Compound & Space group & Case & Functional & Average phonon linewidth-to-frequency ratio at 300 K from the HSE06 Boltzmann transport equation with the mass of one element altered [%] & κ$_{C}$/(κ$_{P}$ + κ$_{C}$) at T = 300 K (phonon BTE, HSE06, mass substitution on one element) [%] & Γ$_{4ph}$/Γ$_{total}$ of heat-carrying modes (300 K, BTE, HSE06, modified mass for one element) [%] & MFP above which phonons carry half of the heat at 300 K (HSE06 Boltzmann transport, mass of one element altered) [nm] \\
\hline
VO & Pmmn & temperature: 300, grain: 20, mass of: O, mass: 4.0 & Boltzmann equation in the hybrid HSE06, with O's mass set to 4 & 0.74 & 0.12 & 12.2 & 128.3 \\